{"formula": "intermetallic PtCu5Al", "sg": "R3m", "xc": "PBEsol", "calculated energy band gap [eV]": 0.00}
{"formula": "Hf2Ni2SiGe3", "sg": "Amm2", "xc": "HSE12s+SOC", "calculated energy band gap [eV]": 0.00}
{"formula": "intermetallic Ta3Zr2Fe2", "sg": "C2/m", "case": "under biaxial strain of -1.2% in the (001) plane", "xc": "HSE06", "calculated energy band gap [eV]": 0.00}
{"formula": "LaCuGe (lanthanum copper germanide)", "sg": "P-6m2", "case": "fixed UCuGe cell", "xc": "HSE06", "calculated energy band gap [eV]": 0.00}
{"formula": "XeF2", "sg": "I4/mmm", "case": "uniaxial strain ∥ [001]: +1.5%", "xc": "HSE06+D3", "calculated energy band gap [eV]": 4.79}
{"formula": "ordered CdSe0.5Te0.5", "sg": "P3m1", "xc": "vdW-DF2", "calculated energy band gap [eV]": 0.00}
{"formula": "SrCaCuP2 (strontium calcium copper phosphide)", "sg": "Cmc21", "xc": "r2SCAN", "calculated energy band gap [eV]": 0.00}
{"formula": "Cu5PO4Te", "sg": "P4/nmm", "xc": "BEEF-vdW", "calculated energy band gap [eV]": 0.81}
{"formula": "ordered SrAl1.5Ga0.5Se4", "sg": "Pm", "xc": "HSE06", "calculated energy band gap [eV]": 3.65}
{"formula": "Sn2Pb2GeSTe4", "sg": "Imm2", "case": "under biaxial strain of +0.5% in the (001) plane", "xc": "PBEsol", "calculated energy band gap [eV]": 0.41}
{"formula": "NaGaS2 (sodium gallium sulfide)", "sg": "I-42d", "case": "fixed AgGaS2 cell", "xc": "LDA", "calculated energy band gap [eV]": 3.10}
{"formula": "Ca4Zn2N2BiSb", "sg": "P4/mmm", "case": "strained +4.5% in shear between [001] and [110]", "xc": "LDA", "calculated energy band gap [eV]": 0.00}
{"formula": "CBrF3", "sg": "Cmc21", "xc": "RS-DDH", "calculated energy band gap [eV]": 9.37}
{"formula": "ordered Ta0.5Nb0.5Co2", "sg": "P-6m2", "xc": "HSE06", "calculated energy band gap [eV]": 0.00}
{"formula": "TiVCr2N4 (titanium vanadium chromium nitride)", "sg": "Pmm2", "case": "P = 4.5 GPa", "xc": "r2SCAN", "remark": "doubtful", "calculated energy band gap [eV]": 0.00}
{"formula": "B5PN2Sb2", "sg": "Imm2", "xc": "HSE03", "calculated energy band gap [eV]": 0.00}
{"formula": "anti-ThCr2Si2-type Gd2BiO2", "xc": "LDA+U+SOC", "calculated energy band gap [eV]": 0.00}
{"formula": "Y2ScGaN4", "sg": "C2/m", "xc": "HSE06", "calculated energy band gap [eV]": 1.60}
{"formula": "C2H7N3O2", "sg": "P-1", "case": "at 4 GPa", "xc": "HSEsol", "calculated energy band gap [eV]": 4.90}
{"formula": "Ti2Cu3", "sg": "I4/mmm", "case": "+0.75% shear strain between [001] and [100]", "xc": "PBEsol", "calculated energy band gap [eV]": 0.00}
{"formula": "La2IrO5 (lanthanum iridium oxide)", "sg": "I4/m", "case": "under biaxial strain of +0.8% in the (100) plane", "xc": "PBEsol", "calculated energy band gap [eV]": 0.00}
{"formula": "Co4AgRu5", "sg": "P4/mmm", "case": "-2% uniaxial strain along [100]", "xc": "PBEsol+DMFT", "calculated energy band gap [eV]": 0.00}
{"formula": "intermetallic Re3Pt", "sg": "Pm-3m", "xc": "HSE06", "calculated energy band gap [eV]": 0.00}
{"formula": "KYHfTiO6", "sg": "F-43m", "case": "at 4 GPa", "xc": "HSE06", "calculated energy band gap [eV]": 3.85}